crystal & method & net magnetic moment μ [Bohr magnetons per atom] \\
\hline
cubic Laves phase UIr₂ & r2SCAN & 0.7 \\